Calculated properties

compound	symmetry	method	result
C$_{10}$H$_4$Cl$_4$N$_2$O$_2$	C2/c, no. 15	r²SCAN+rVV10	Bader partial charge averaged over C sites 0.50 e; Bader partial charge averaged over H sites 0.14 e; Bader partial charge averaged over O sites -1.14 e; Bader partial charge averaged over N sites -1.24 e; Bader partial charge averaged over Cl sites -0.21 e
Zr$_5$Sc$_3$	Pmm2, no. 25	r2SCAN	Bader partial charge averaged over Sc sites 0.78 e; Bader partial charge averaged over Zr sites -0.47 e
Mg$_3$K$_2$Cl$_8$	C2/m, no. 12	r²SCAN+rVV10	Bader partial charge averaged over K sites 0.87 e; Bader partial charge averaged over Mg sites 1.74 e; Bader partial charge averaged over Cl sites -0.87 e
Sr3SiO	Pnma	r²SCAN+rVV10	Bader partial charge averaged over Sr sites 1.34 e; Bader partial charge averaged over Si sites -2.47 e; Bader partial charge averaged over O sites -1.55 e
hcp rhenium	-	r2SCAN	Bader partial charge averaged over Re sites 0.00 e
RhSc$_3$	Immm, no. 71	r2SCAN	Bader partial charge averaged over Sc sites 0.93 e; Bader partial charge averaged over Rh sites -2.80 e
NaMgAuTe2	P2/c	r²SCAN+rVV10	Bader partial charge averaged over Na sites 0.86 e; Bader partial charge averaged over Mg sites 1.64 e; Bader partial charge averaged over Au sites -0.53 e; Bader partial charge averaged over Te sites -0.98 e
AlH$_2$P$_3$O$_{10}$	P2$_1$/c, no. 14	r2SCAN	Bader partial charge averaged over Al sites 2.63 e; Bader partial charge averaged over H sites 0.67 e; Bader partial charge averaged over P sites 3.90 e; Bader partial charge averaged over O sites -1.57 e
Tl2BeCl4	P21/m	r²SCAN+rVV10	Bader partial charge averaged over Tl sites 0.77 e; Bader partial charge averaged over Be sites 1.72 e; Bader partial charge averaged over Cl sites -0.82 e
HfNi2Si2	I4/mmm	r2SCAN	Bader partial charge averaged over Hf sites 1.75 e; Bader partial charge averaged over Ni sites -0.64 e; Bader partial charge averaged over Si sites -0.24 e
Ti$_5$Ge$_2$Sb$_2$	Cmce, no. 64	r2SCAN	Bader partial charge averaged over Ti sites 1.21 e; Bader partial charge averaged over Ge sites -1.59 e; Bader partial charge averaged over Sb sites -1.44 e
AgSr$_2$Ge$_2$	C2/m, no. 12	r2SCAN	Bader partial charge averaged over Sr sites 1.37 e; Bader partial charge averaged over Ag sites -0.59 e; Bader partial charge averaged over Ge sites -1.07 e
Sn$_5$Ce$_2$	Cmmm, no. 65	r2SCAN	Bader partial charge averaged over Ce sites 1.31 e; Bader partial charge averaged over Sn sites -0.52 e
SnPtHo	P-62m, no. 189	r2SCAN	Bader partial charge averaged over Ho sites 1.66 e; Bader partial charge averaged over Pt sites -1.74 e; Bader partial charge averaged over Sn sites 0.08 e
Ti$_2$MnS$_4$	R3m, no. 160	r2SCAN	Bader partial charge averaged over Mn sites 1.24 e; Bader partial charge averaged over Ti sites 1.74 e; Bader partial charge averaged over S sites -1.18 e
Li4GaOsO6	C2	r2SCAN	Bader partial charge averaged over Li sites 0.90 e; Bader partial charge averaged over Ga sites 1.96 e; Bader partial charge averaged over Os sites 2.28 e; Bader partial charge averaged over O sites -1.31 e
BaYRh4	F-43m	r2SCAN	Bader partial charge averaged over Ba sites 1.01 e; Bader partial charge averaged over Y sites 1.71 e; Bader partial charge averaged over Rh sites -0.68 e
Y$_3$Si$_5$	Fdd2, no. 43	r2SCAN	Bader partial charge averaged over Y sites 1.60 e; Bader partial charge averaged over Si sites -0.96 e
MgInSn3	Ama2	r2SCAN	Bader partial charge averaged over Mg sites 1.49 e; Bader partial charge averaged over In sites -0.01 e; Bader partial charge averaged over Sn sites -0.49 e
InZn	Pm-3m, no. 221	r2SCAN	Bader partial charge averaged over Zn sites -0.09 e; Bader partial charge averaged over In sites 0.09 e
silver phosphate (Ag$_3$PO$_4$)	C2/c, no. 15	r2SCAN	Bader partial charge averaged over Ag sites 0.66 e; Bader partial charge averaged over P sites 3.84 e; Bader partial charge averaged over O sites -1.46 e
C15H15BrN2O3	P-1	r²SCAN+rVV10	Bader partial charge averaged over C sites 0.35 e; Bader partial charge averaged over H sites 0.07 e; Bader partial charge averaged over O sites -1.23 e; Bader partial charge averaged over N sites -1.29 e; Bader partial charge averaged over Br sites -0.07 e
YBaS$_2$	R-3m, no. 166	r²SCAN+rVV10	Bader partial charge averaged over Ba sites 1.23 e; Bader partial charge averaged over Y sites 1.88 e; Bader partial charge averaged over S sites -1.56 e
Zr$_4$BiN$_2$S	P-6m2, no. 187	r2SCAN	Bader partial charge averaged over Bi sites -1.04 e; Bader partial charge averaged over Zr sites 1.61 e; Bader partial charge averaged over N sites -1.98 e; Bader partial charge averaged over S sites -1.44 e